Q: What does HSE06+D3(BJ) give for P2Sb2S3 (#166) (remark: without LO-TO splitting)?
A: The highest zone-center phonon frequency is 475 cm⁻¹.

Q: What does r²SCAN give for CaBa4Te5 (#139) ((110)-plane biaxial strain: +2.4%) (remark: without LO-TO splitting)?
A: The highest zone-center phonon frequency is 150 cm⁻¹.